DFT results

HSE06-D3(BJ)//r²SCAN+rVV10 predicts that the reaction [C7H17NO2Si]H* + MoCl5 → [C7H17NO2Si]MoCl4* + HCl at a full inhibitor layer of (3-aminopropyl)triethoxysilane (bound by APTES + H* → SiC7H18NO2* + C2H6O; 1.4 per nm²), less one molecule per cell, on a-SiO2 slab with 4.1 surface OH per nm² (slab cell with a surface area of 1.45 nm²) (remark: not checked against measurements; an unconfirmed saddle; one patch of a glass that a learned potential made; the slab has a lower form) has a transition-state energy (relative to the separated reactants) of 0.05 eV and an activation barrier (from the adsorbed state) of 1.56 eV.